Computed values

crystal & case & method & remark & bulk-to-segregation-site energy difference for the solute, substitutional in bulk TiSi2 as reference (negative = exothermic segregation) [eV] \\
\hline
P substituting for Ti at the (131) twin boundary in C54 TiSi2 & substituting on the most open Ti site, one solute atom per 0.73 nm², with a the shortest axis and c the longest & DFT (r2SCAN) & not checked against measurements & -0.97 \\